DFT results

TiB2/o-HfO2/TiB2 stack in short circuit ((001)-oriented Pca2_1 film, B-terminated (0001) electrodes), 8 cation planes thick, AlB2-type TiB2 strained to fit the film, abrupt single-domain model, polarization counted from cubic fluorite
functional: PBEsol on r2SCAN+rVV10 geometries
remark: the same calculation in HSE06 missed its lab check
φBp at the interface where P points from the film into the electrode: 1.59 eV